Calculated properties

Calculations on CdSnPSb (R3m, No. 160) with PW91 yield a N(E) within ~0.2 eV of E_F of 0.392 states/eV per atom. With PBE+D3(BJ), we obtain for ordered ReS1.5Se0.5 (P3m1, No. 156) a N(E) within ~0.2 eV of E_F of 0.776 states/eV per atom. Calculations on WVO4 (Cmmm, No. 65) with r²SCAN yield a N(E) within ~0.2 eV of E_F of 0.290 states/eV per atom, a spin polarization near E_F of 75.17 % and a largest atomic spin magnetic moment of 1.762 μB. Calculations on a 2D sheet of HfWSe4 with GGA-PBEsol (remark: doubtful) yield a N(E) within ~0.2 eV of E_F of 0.516 states/eV per atom. Calculations on ordered NbAs0.25P0.75 (C2, No. 5) (+1.6% biaxial strain in the (001) plane, other dimensions held) with GGA-PBEsol (remark: doubtful) yield a N(E) within ~0.2 eV of E_F of 0.126 states/eV per atom. With r²SCAN, we obtain for Ti2NbN3 (I4/mmm) (+2.25% biaxial strain in the (001) plane) a N(E) within ~0.2 eV of E_F of 0.456 states/eV per atom, a strain-induced change in total energy of 19.90 meV per atom and a mean in-plane stress σ_∥ (positive = tensile) of 13.81 GPa. With GGA-PBE, we obtain for SrZn2Sb2 (P-3m1) (at 4 GPa) a N(E) within ~0.2 eV of E_F of 0.042 states/eV per atom. Calculations on Sr2CoVO6 (P4/mmm, No. 123) (at 4 GPa) with LDA yield a N(E) within ~0.2 eV of E_F of 0.429 states/eV per atom and a spin polarization near E_F of -62.70 %. With AM05, we obtain for rocksalt TiC (at 2.5 GPa) a N(E) within ~0.2 eV of E_F of 0.150 states/eV per atom, an orientationally averaged unscreened plasma frequency of 3.580 eV and a ⟨ρλ⟩ (orientational average) of 23.93 10⁻¹⁶ Ω m². Calculations on FeSe (P6_3/mmc, No. 194) (+1.5% uniaxial strain along [1-100], other dimensions held) with GGA-PBEsol yield a N(E) within ~0.2 eV of E_F of 1.068 states/eV per atom, a mean carrier speed at the Fermi energy of 2.716 10⁵ m/s, a spin polarization near E_F of -37.21 %, a largest atomic spin magnetic moment of 1.833 μB, a strain-induced change in total energy of 1.685 meV per atom and a uniaxial stress (+ tensile, − compressive) of 2.157 GPa. Calculations on HfTaV2Si4 (Pmmm, No. 47) with GGA-PBEsol yield a N(E) within ~0.2 eV of E_F of 0.593 states/eV per atom. With r2SCAN+D3(BJ), we obtain for LaTe (Pm-3m) a N(E) within ~0.2 eV of E_F of 0.988 states/eV per atom and a mean carrier speed at the Fermi energy of 3.871 10⁵ m/s. Calculations on Sr2ZrRuO6 (I4/m, No. 87) with rev-vdW-DF2 yield a N(E) within ~0.2 eV of E_F of 0.269 states/eV per atom, a spin polarization near E_F of -92.74 % and a largest atomic spin magnetic moment of 1.407 μB. With SCAN, we obtain for rocksalt YSe (Fm-3m, No. 225) a N(E) within ~0.2 eV of E_F of 0.483 states/eV per atom and a mean carrier speed at the Fermi energy of 8.775 10⁵ m/s. Calculations on C15 ZrMo2 (+1.6% uniaxial strain along [110]) with r²SCAN yield a N(E) within ~0.2 eV of E_F of 0.516 states/eV per atom, a strain-induced change in total energy of 2.483 meV per atom and a uniaxial stress (+ tensile, − compressive) of 2.741 GPa. With GFN1-xTB (tight binding), we obtain for ordered Ge0.5Si2Sn0.5C2 (P3m1, No. 156) (+1% biaxial strain in the (10-10) plane) a N(E) within ~0.2 eV of E_F of 0.176 states/eV per atom, a strain-induced change in total energy of 3.038 meV per atom and a mean in-plane stress σ_∥ (positive = tensile) of 3.180 GPa. With RPBE, we obtain for Zn3As2 (Pn-3m, No. 224) (at 1.5 GPa) (remark: doubtful) a N(E) within ~0.2 eV of E_F of 0.130 states/eV per atom. Calculations on Ga2PBi (R3m, No. 160) (-3% uniaxial strain along [0001]) with GGA-PBE yield a N(E) within ~0.2 eV of E_F of 0.141 states/eV per atom, a strain-induced change in total energy of 6.559 meV per atom and a uniaxial stress (+ tensile, − compressive) of -2.585 GPa. With r2SCAN+rVV10, we obtain for PtPdSi2 (Pmn21) (+1.6% biaxial strain in the (001) plane) a N(E) within ~0.2 eV of E_F of 0.213 states/eV per atom. Calculations on Co2PtNi2 (R-3m, No. 166) (+0.8% biaxial strain in the (0001) plane) with GGA-PBEsol yield a N(E) within ~0.2 eV of E_F of 1.256 states/eV per atom, a spin polarization near E_F of -74.17 %, a largest atomic spin magnetic moment of 1.782 μB and a mean in-plane stress σ_∥ (positive = tensile) of 4.001 GPa. With LDA (VWN), we obtain for Hf4CN3 (Pm-3m, No. 221) a N(E) within ~0.2 eV of E_F of 0.274 states/eV per atom. Calculations on MgGeN2 (P-6m2, No. 187) with GGA-PBEsol (remark: doubtful) yield a N(E) within ~0.2 eV of E_F of 0.085 states/eV per atom. With GGA-PBEsol, we obtain for L12 Pt3Zn a N(E) within ~0.2 eV of E_F of 0.850 states/eV per atom, a mean carrier speed at the Fermi energy of 4.479 10⁵ m/s, an arithmetic mean of the Voigt and Reuss shear moduli of 82.05 GPa, an isotropic Young's modulus in the Voigt–Reuss–Hill (VRH) scheme of 221.6 GPa, a C11 of 315.8 GPa and a C12 of 211.9 GPa. With GGA-PBE, we obtain for Rb4VS4 (P-43m, No. 215) (+1% biaxial strain in the (110) plane) a N(E) within ~0.2 eV of E_F of 0.583 states/eV per atom, a spin polarization near E_F of 100 %, a largest atomic spin magnetic moment of 0.958 μB, a strain-induced change in total energy of 0.407 meV per atom and a mean in-plane stress σ_∥ (positive = tensile) of 0.221 GPa. With GGA-PBE, we obtain for WMoCuAl5 (P4/mmm, No. 123) (-1.5% biaxial strain in the (110) plane) (remark: doubtful) a N(E) within ~0.2 eV of E_F of 0.125 states/eV per atom. Calculations on TiWO5 (Amm2, No. 38) (-0.8% uniaxial strain along [010]) with LDA yield a N(E) within ~0.2 eV of E_F of 0.092 states/eV per atom, a strain-induced change in total energy of 0.903 meV per atom and a uniaxial stress (+ tensile, − compressive) of -2.576 GPa. Calculations on BaCuP (P63/mmc) (-0.5% uniaxial strain along [0001]) with r²SCAN yield a N(E) within ~0.2 eV of E_F of 0.154 states/eV per atom. With r²SCAN, we obtain for ZrAg (Pm-3m) a N(E) within ~0.2 eV of E_F of 1.552 states/eV per atom, a mean carrier speed at the Fermi energy of 2.794 10⁵ m/s and a relative energy vs. the P4/nmm polymorph of 186.0 meV per atom. With LDA, we obtain for HgAl2CSi (P3m1, No. 156) (at 3 GPa) (remark: doubtful) a N(E) within ~0.2 eV of E_F of 0.364 states/eV per atom. With GGA-PBEsol, we obtain for TiTaO4 (P-4m2, No. 115) a N(E) within ~0.2 eV of E_F of 0.743 states/eV per atom, a spin polarization near E_F of 81.57 % and a largest atomic spin magnetic moment of 0.666 μB. With GGA-PBEsol, we obtain for RhCo (R-3m) (+1.6% uniaxial strain along [0001]) a N(E) within ~0.2 eV of E_F of 1.504 states/eV per atom, a mean carrier speed at the Fermi energy of 3.544 10⁵ m/s, a spin polarization near E_F of -20.34 %, a largest atomic spin magnetic moment of 1.766 μB, a strain-induced change in total energy of 3.495 meV per atom and a uniaxial stress (+ tensile, − compressive) of 6.107 GPa. With r²SCAN, we obtain for FeCo3 (Pmm2) (-3% biaxial strain in the (010) plane) a N(E) within ~0.2 eV of E_F of 0.989 states/eV per atom, a mean carrier speed at the Fermi energy of 2.685 10⁵ m/s, a spin polarization near E_F of -75.65 % and a largest atomic spin magnetic moment of 2.740 μB.